DFT results

## ReB2 on AlN(0001)
r²SCAN results
interfacial energy per unit area (γ<sub>int</sub>): 3.35 J/m^2